First-principles data

the surface reaction MoF6(ads) + B(ads) → MoF5(ads) + BF(ads) on Mo(111) was studied in RPBE//rev-vdW-DF2 (remark: the path may rise further; only an estimate, as no saddle converged), where its reaction barrier referenced to the separately adsorbed reactants equals 0.60 eV.
Within RPBE//rev-vdW-DF2, the surface reaction CH2CHCHCH2(ads) + O(ads) → CH2CHCCH2(ads) + OH(ads) on Ir(111) (remark: a lower path, on which other bonds change too, may exist) is found to have a reaction barrier referenced to the separately adsorbed reactants of 1.65 eV.
Within RPBE//rev-vdW-DF2, the reaction cymene* + O* → cyclo[C(C(CH3)2)CHCHC(CH3)CHCH]* + OH* on Ru(0001) (cymene: p-cymene) is found to have a reaction barrier referenced to the separately adsorbed reactants of 1.22 eV.
the surface reaction Me-amd(ads) + HCOOH(ads) → HMe-amd(ads) + HCOO(ads) on Cu(111) (HMe-amd: N,N'-dimethylacetamidine, Me-amd: N,N'-dimethylacetamidinate) was studied in RPBE//rev-vdW-DF2, where its reaction barrier referenced to the separately adsorbed reactants equals 0.27 eV.
Within rev-vdW-DF2, the reaction Co(Me-amd)* + H* → Co* + HMe-amd* on Co/Si-terminated CoSi(100) (HMe-amd: N,N'-dimethylacetamidine, Me-amd: N,N'-dimethylacetamidinate) (remark: this method missed its lab check; the saddle is only one stage's, and another may be higher; DFT didn't follow the whole path) is found to have a reaction barrier referenced to the separately adsorbed reactants of 1.61 eV.
the reaction CoH* + H* → Co* + H2* on Co(0001) was studied in r2SCAN+rVV10//rev-vdW-DF2 (remark: the same calculation in rev-vdW-DF2 missed its lab check; probably too high; only an estimate, as no saddle converged), where its reaction barrier referenced to the separately adsorbed reactants equals 0.83 eV.
Within optB88-vdW//rev-vdW-DF2, the reaction TiCl4* + AlI2* → AlClI2* + TiCl3* on Al-terminated Al3Ti(110) (remark: the same calculation in rev-vdW-DF2 missed its lab check; the saddle has no imaginary mode on a rigid slab; the program warned about an electronic state) is found to have a reaction barrier referenced to the separately adsorbed reactants of 0.45 eV.
Within optB88-vdW//rev-vdW-DF2, the step in which adsorbed Al(CH3)2Cl and adsorbed TaI5 react to give adsorbed Al(CH3)2ClI and adsorbed TaI4 on Al-terminated Al3Ta(110) (remark: the same calculation in rev-vdW-DF2 missed its lab check; close to its periodic image, so may depend on the cell's size; further bonds break past the saddle) is found to have a reaction barrier referenced to the separately adsorbed reactants of 0.83 eV.
*IrF6 + *AlCl3 → *IrF5 + *AlCl3F on the mixed Al/Ir-terminated IrAl(110) surface was studied in rev-vdW-DF2 (remark: this method missed its lab check; the surface itself rearranges; only an estimate, as no saddle converged), where its reaction barrier referenced to the separately adsorbed reactants equals 0.53 eV.
Within rev-vdW-DF2, the reaction N2H4* + F* → NH2NH* + HF* on N/Ti-terminated TiN(100) (remark: this method missed its lab check; freeing the products takes more than this barrier; only an estimate, as no saddle converged; a reactant or product has no intact minimum) is found to have a reaction barrier referenced to the separately adsorbed reactants of 1.23 eV.
the reaction Al(C2H5)3* + Ti(CH3)Cl3* → Al(C2H5)3Cl* + Ti(CH3)Cl2* on Al-terminated γ-TiAl(110) was studied in optB88-vdW//rev-vdW-DF2 (remark: the same calculation in rev-vdW-DF2 missed its lab check; the saddle is only one stage's, and another may be higher; DFT didn't follow the whole path), where its reaction barrier referenced to the separately adsorbed reactants equals 0.60 eV.
Within optB88-vdW//rev-vdW-DF2, the reaction RhCl* + H* → Rh* + HCl* on Rh(111) (remark: the same calculation in rev-vdW-DF2 missed its lab check; only an estimate, as no saddle converged) is found to have a reaction barrier referenced to the separately adsorbed reactants of 1.49 eV.
Within optB88-vdW//rev-vdW-DF2, the reaction CH2CO* + O* → CHCO* + OH* on W(110) (remark: the same calculation in rev-vdW-DF2 missed its lab check) is found to have a reaction barrier referenced to the separately adsorbed reactants of 1.70 eV.
Within r2SCAN+rVV10//rev-vdW-DF2, the step in which adsorbed MoOCl4 and adsorbed SiCl3 react to give adsorbed MoOCl3 and adsorbed SiCl4 on Si-terminated tetragonal MoSi2(112) (remark: the same calculation in rev-vdW-DF2 missed its lab check; the surface itself rearranges; a lower path, on which other bonds change too, may exist; a much lower path may exist; further bonds break past the saddle) is found to have a reaction barrier referenced to the separately adsorbed reactants of 2.35 eV.
the surface reaction SiCl(ads) + H(ads) → HCl(ads) + Si(ads) on Si-terminated IrSi(011) (lattice parameters b < a < c) was studied in rev-vdW-DF2 (remark: this method missed its lab check), where its reaction barrier referenced to the separately adsorbed reactants equals 1.51 eV.
Within rev-vdW-DF2, the reaction SiH4* + Cl* → SiH3* + HCl* on Si-terminated C54-TiSi2(111) precovered with 7.3 Cl per nm² (1.36 nm² cell) (remark: this method missed its lab check on clean surfaces' barriers; the surface itself rearranges; the layer rearranges into a lower form than its reference; an adsorbed state may be short-lived; the layer has a lower arrangement that the search missed; the layer rearranges into a higher form than its reference, and a lower one may exist; may include a further rebuilding of the surface; a lower path may have been missed) is found to have a reaction barrier referenced to the separately adsorbed reactants of 1.53 eV and an Ea,rev (from separately adsorbed products) of 0.97 eV.
Within rev-vdW-DF2, the reaction CH3CH(C)NCHC* + O* → CH3C(C)NCHC* + OH* on Ni(111) (remark: this method missed its lab check) is found to have a reaction barrier referenced to the separately adsorbed reactants of 0.89 eV.